Simulation summary

[r2SCAN] PtGeSi (F4̄3m): energy of formation = 0.0 eV/atom
[rMS-RPBEl] Pb₄Mg₃S₇ (R3̄m) (remark: doubtful: it includes the strain energy of another functional's geometry): energy of formation = -0.8 eV/atom
[HSE06] In3AlN2As2 (R3m): energy of formation = 0.0 eV/atom
[rSCAN] IrKSe₂ (R3m) (remark: doubtful: it includes the strain energy of another functional's geometry): energy of formation = -0.8 eV/atom